{"formula": "Ga₃PAs₂", "sg": "No. 119", "case": "(001) in-plane biaxial strain of +1.2%", "xc": "GGA-PBEsol", "total energy per atom referenced to zero strain [meV per atom]": 2.155, "mean biaxial stress (tension positive) [GPa]": 1.407}
{"formula": "anatase (TiO₂)", "case": "uniaxial strain ε = +1.5% along [100]", "xc": "Buckingham (force field)", "total energy per atom referenced to zero strain [meV per atom]": 3.033, "σ (uniaxial, tension positive) [GPa]": 5.629}